formula	space group	functional	formation energy [eV per atom]
Zr2Sb2H	No. 12	r2SCAN+rVV10	-0.80